r²SCAN predicts that Lu2Al3C3N (space group P63/mmc, no. 194) has a density of 7.18 g/cm³, an energy above competing phases of 1 meV/atom and a cohesive energy of 6.05 eV/atom.
r2SCAN+U gives MnPtO3 (space group R-3) a density of 8.64 g/cm³ and an energy above competing phases of 105 meV/atom.
r²SCAN predicts that La2ZrTiO4N2 (space group P21, no. 4) has a density of 6.33 g/cm³ and a cohesive energy of 6.90 eV/atom.
r2SCAN+D4 gives YCAt (space group C2/m, no. 12) a density of 6.60 g/cm³, an energy above competing phases of -11 meV/atom and a states at Fermi level of 0.33 per eV per atom.
r²SCAN predicts that WB6O12 (space group R-3, no. 148) has a density of 3.62 g/cm³, an energy above competing phases of 51 meV/atom and a cohesive energy of 6.61 eV/atom.
r2SCAN+rVV10 gives Cu2SeS (space group P-4m2) a density of 5.38 g/cm³, an energy above competing phases of 18 meV/atom, a cohesive energy of 3.74 eV/atom and a states at Fermi level of 0.80 per eV per atom.
r²SCAN gives Li4CaLaInTe2 (space group P4/nmm, no. 129) a density of 3.89 g/cm³, an energy above competing phases of 129 meV/atom, a cohesive energy of 3.02 eV/atom and a states at Fermi level of 0.34 per eV per atom.
r²SCAN gives CoZnGa2 (space group P42/mnm, no. 136) a density of 7.27 g/cm³, an energy above competing phases of -4 meV/atom, a cohesive energy of 3.14 eV/atom and a states at Fermi level of 0.22 per eV per atom.
r²SCAN gives Be6PN3 (space group Ia-3, no. 206) a density of 2.43 g/cm³, an energy above competing phases of 277 meV/atom and a cohesive energy of 4.77 eV/atom.
r²SCAN gives lanthanum tantalate (LaTaO4) (space group Pca21, no. 29) a density of 7.79 g/cm³ and a cohesive energy of 7.39 eV/atom.
When MnB (Pnma) is measured, the density is 6.12 g/cm³ (288 K). r²SCAN predicts that manganese monoboride (MnB) (space group I41/amd, no. 141) has a density of 6.50 g/cm³, an energy above competing phases of 12 meV/atom, a cohesive energy of 5.17 eV/atom and a states at Fermi level of 0.29 per eV per atom.
r²SCAN predicts that Li2Al2Sb2O9 (space group P-3c1, no. 165) (no spin) has a density of 5.20 g/cm³ and a cohesive energy of 5.01 eV/atom.
HSE06+D3 predicts that Ga10WO15Se2 (space group Pm) has a density of 6.65 g/cm³ and an energy above competing phases of 33 meV/atom.
r2SCAN+U predicts that cesium metatitanate (Cs2TiO3) (space group Cmce, no. 64) has a density of 4.41 g/cm³ and an energy above competing phases of -30 meV/atom.
When PdBi2 (α, C2/m) is measured, the density is 11.65 g/cm³ (X-ray density). PBEsol gives PdBi2 (space group Fm-3m, no. 225) a density of 11.35 g/cm³, an energy above competing phases of -46 meV/atom and a states at Fermi level of 0.36 per eV per atom.
r²SCAN predicts that TiSnO3 (space group I4/m, no. 87) has a density of 4.95 g/cm³, an energy above competing phases of 51 meV/atom and a cohesive energy of 5.80 eV/atom.
r2SCAN+U gives Li2MnSi2O6 (space group Fdd2, no. 43) a density of 2.90 g/cm³ and an energy above competing phases of 14 meV/atom.
r2SCAN+U predicts that copper metasilicate (CuSiO3) (space group Pmma, no. 51) has a density of 4.01 g/cm³ and an energy above competing phases of 35 meV/atom.
r²SCAN gives Sr2B3C12PN3 (space group P321) a density of 2.87 g/cm³, an energy above competing phases of 3 meV/atom, a cohesive energy of 6.83 eV/atom and a states at Fermi level of 0.14 per eV per atom.
r2SCAN+rVV10 gives Mg3W3Si4O10S6F2 (space group P1, no. 1) a density of 4.82 g/cm³, an energy above competing phases of 9 meV/atom and a cohesive energy of 5.99 eV/atom.
r²SCAN predicts that CoBe8Ga (space group R-3m, no. 166) has a density of 3.82 g/cm³, an energy above competing phases of 98 meV/atom, a cohesive energy of 3.81 eV/atom and a states at Fermi level of 0.25 per eV per atom.
r²SCAN gives Be6GeSi4O12 (space group I-43m, no. 217) a density of 3.14 g/cm³ and a cohesive energy of 6.16 eV/atom.
r2SCAN+rVV10 predicts that CdBe4Te5 (space group P-4m2, no. 115) has a density of 5.31 g/cm³, an energy above competing phases of 35 meV/atom and a cohesive energy of 3.38 eV/atom.
r2SCAN+U gives Al2VO4 (space group Imma, no. 74) a density of 4.17 g/cm³ and an energy above competing phases of 60 meV/atom.
r2SCAN+U gives Mn3Nb6O11 (space group P-3m1, no. 164) a density of 6.08 g/cm³ and an energy above competing phases of -39 meV/atom.
r2SCAN+rVV10 gives Ti3Te (space group Pm-3n, no. 223) a density of 6.51 g/cm³, a cohesive energy of 4.69 eV/atom and a states at Fermi level of 1.193 per eV per atom.
r²SCAN predicts that CuAuWTe4 (space group I222, no. 23) has a density of 7.42 g/cm³, an energy above competing phases of 43 meV/atom and a cohesive energy of 3.55 eV/atom.
r²SCAN gives MgCo2 (space group P63/mmc) a density of 5.98 g/cm³, a cohesive energy of 3.69 eV/atom and a states at Fermi level of 0.61 per eV per atom.
r²SCAN gives Li2Ba3Fe4As6 (space group C2/m) a density of 5.46 g/cm³, an energy above competing phases of -33 meV/atom and a cohesive energy of 3.84 eV/atom.
Experimentally, V2O5 (Pmmn) has a density of 3.4 g/cm³ (given as relative density). r2SCAN+D4 gives vanadium(V) oxide (V2O5) (space group C2/m, no. 12) (no spin) a density of 3.42 g/cm³.
r²SCAN gives ScCoAlSi (space group Cmc21, no. 36) a density of 4.51 g/cm³, an energy above competing phases of 56 meV/atom, a cohesive energy of 4.90 eV/atom and a states at Fermi level of 0.38 per eV per atom.
r²SCAN predicts that Tl2Ti2O7 (space group P21/c, no. 14) has a density of 7.75 g/cm³, an energy above competing phases of 18 meV/atom and a cohesive energy of 5.20 eV/atom.